formula, case, method, remark, Mo local moment for q = +1 (PAW sphere) [μB], Mo local moment for q = 0 (PAW sphere) [μB]
tetragonal PbTiO3, Mo in an interstitial position, r²SCAN, the spin is unsure; a lower state may be missing, 2.22, 1.64
1T-HfS2, Mo replacing Hf, r²SCAN+rVV10, the spin is unsure; this charge state isn't settled, 0.94, 1.61